{"formula": "W2ZnO4", "sg": "Fd-3m", "case": "-0.75% biaxial strain in the (111) plane", "xc": "PET-MAD-S 1.6 (machine-learned potential)", "V/N [Å³/atom]": 11.1}
{"formula": "PSeCl", "sg": "P3m1", "case": "lattice parameters set to AsSeCl values", "xc": "HSE06+D3", "remark": "without LO-TO splitting", "highest Γ-point phonon frequency [1/cm]": 375}
{"formula": "digallium triselenide (Ga2Se3)", "sg": "I4_1md", "xc": "DFT (r2SCAN)", "lattice parameter along the a axis [Å]": 7.121, "c [Å]": 11.11, "ρ_calc [g/cc]": 4.438, "avg. NN distance rNN [Å]": 2.383, "mean interatomic distance between gallium and its 4 nearest neighbouring atoms [Å]": 2.431}
{"formula": "Sc2InBN4", "sg": "Pm", "xc": "DFT (r2SCAN)", "min. optical phonon freq. at Γ (imag. as negative) [1/cm]": -540.7}
{"formula": "Cd4SeTe3", "sg": "Pm", "case": "-0.5% biaxial strain in the (001) plane", "xc": "hybrid DFT (HSE06)", "theoretical energy gap [eV]": 1.30}
{"formula": "SrCaTi2O6", "sg": "Pmc2_1", "xc": "DFT (PBEsol)", "V/N [Å³/atom]": 11.4}
{"formula": "lithium indium selenide (LiInSe2)", "sg": "I4_1/amd", "xc": "SevenNet-l3i5 (machine-learned potential)", "heat of formation [eV per atom]": -0.77}
{"formula": "SbN2F5", "sg": "Immm", "xc": "rVV10", "remark": "without LO-TO splitting", "highest Γ-point phonon frequency [1/cm]": 2324}
{"formula": "MnNi3", "sg": "R-3m", "xc": "DFT (PBEsol)", "N(E) within ~0.4 eV of EF [states/eV per atom]": 1.138, "spin polarization near EF [%]": 17.39, "maximum site-projected spin moment [Bohr magnetons]": 3.063, "measured": "MnNi3 (Pm-3m): ordered moment = 3.18 μB (for Mn, ordered alloy, average Mn moment)"}
{"formula": "SrThBr6", "sg": "C2/m", "xc": "TASK", "remark": "doubtful", "hole effective mass (harmonic mean over directions) [mₑ]": 2.934}
{"formula": "ScRuNiAl", "sg": "F-43m", "xc": "DFT (PBEsol)", "compression modulus [GPa]": 165}
{"formula": "ZrNbV4", "sg": "F-43m", "case": "+1% uniaxial strain along [111]", "xc": "rVV10", "theoretical energy gap [eV]": 0.00}
{"formula": "In3AlN2Sb2", "sg": "Pm", "xc": "hybrid DFT (HSE06)", "N(E) within ~0.4 eV of EF [states/eV per atom]": 0.205}
{"formula": "MgZn2Cl6", "sg": "C2/m", "xc": "r2SCANh", "theoretical energy gap [eV]": 5.92}
{"formula": "HfIr2Ga", "sg": "I4/mmm", "xc": "DFT (r2SCAN)", "electron-phonon resistivity at 300 K [micro-ohm cm]": 10.0}
{"formula": "Zr2HfN", "sg": "Immm", "xc": "mBEEF", "N(E) within ~0.2 eV of EF [states/eV per atom]": 0.528, "average vF [10⁵ m/s]": 3.894}
{"formula": "Ta5VC3", "sg": "P3m1", "xc": "AM05", "remark": "doubtful: it includes the strain energy of another functional's geometry", "heat of formation [eV per atom]": -0.60}
{"formula": "SbNbO4", "sg": "I4_1/a", "xc": "DFT (PBEsol)", "theoretical energy gap [eV]": 1.81, "measured": "SbNbO4 (Pna21): band gap = 3.1 eV (powder)"}
{"formula": "Hg2GeSiBi4", "sg": "I-4", "xc": "rev-vdW-DF2", "N(E) within ~0.2 eV of EF [states/eV per atom]": 0.205}
{"formula": "RbHgF", "sg": "P4/nmm", "xc": "hybrid DFT (HSE06)", "remark": "doubtful: it relaxed to a cell whose proportions differ from the given one's by over 8%", "theoretical direct band gap [eV]": 2.950}
{"formula": "LiTiRuBi", "sg": "F-43m", "case": "lattice parameters set to LiTiRuSb values", "xc": "M08-SO", "theoretical direct band gap [eV]": 4.356}
{"formula": "GaIn4P2As3", "sg": "I-4m2", "xc": "DFT (r2SCAN)", "heat of formation [eV per atom]": -0.38}
{"formula": "CdZnGe2Bi4", "sg": "I-4", "case": "under biaxial strain of -4.5% in the (001) plane", "xc": "optB88-vdW", "remark": "without LO-TO splitting", "highest Γ-point phonon frequency [1/cm]": 176}
{"formula": "Au2Ag3In", "sg": "P-6m2", "xc": "SevenNet-l3i5 (machine-learned potential)", "compression modulus [GPa]": 98}
{"formula": "Sr2HfS4", "sg": "Pbam", "xc": "DFT (PBEsol)", "shear sound speed (polycrystalline) [km s⁻¹]": 2.565, "Debye temperature from elastic constants [K]": 294.3}
{"formula": "ordered Ta1.5Nb0.5Ni", "sg": "Fmm2", "xc": "DFT (PBEsol)", "V/N [Å³/atom]": 15.2}
{"formula": "HfTa5N6", "sg": "P-6m2", "xc": "DFT (r2SCAN)", "V/N [Å³/atom]": 10.7}
{"formula": "MgPtPdSn", "sg": "F-43m", "xc": "HSEsol", "theoretical energy gap [eV]": 0.00}
{"formula": "1T-hafnium disulphide", "case": "under +3.6% shear between [1-100] and [11-20]", "xc": "rev-vdW-DF2", "strain energy [meV per atom]": 5.247, "shear stress σs [GPa]": 2.091}
{"formula": "FeRuSi2", "sg": "P4/mmm", "xc": "DFT (PBEsol)", "compression modulus [GPa]": 263}
{"formula": "Sc2InAl3N6", "sg": "Pm", "xc": "hybrid DFT (HSE06)", "theoretical energy gap [eV]": 2.65}
{"formula": "MgSc2SiO6", "sg": "R-3", "xc": "DFT (r2SCAN)", "heat of formation [eV per atom]": -3.32}